Calculated properties

[LAK on r2SCAN geometries] Sn_Mg-doped MgZnO₂ (Pmc21) at 12.5% site fraction, 2.6×10²¹ Sn/cm³, ordered alloy, periodic array of neutral dopants, at the undoped r2SCAN lattice, no spin-orbit coupling (remark: not checked against measurements; the host is distorted throughout the cell): calculated mean energy of the second-lowest impurity band in the gap above the valence band edge = 1.53 eV, calculated lower edge of the second-lowest in-gap impurity band relative to the valence band maximum = 1.07 eV, calculated highest energy of the second in-gap impurity band from the bottom above the top of the valence band = 1.69 eV, electron occupancy of the next-to-lowest impurity band in the gap = 100 %, fraction on the tin atom of the second-lowest impurity band in the gap = 31 %, share on Sn's neighbours of the second-lowest impurity band in the gap = 52 %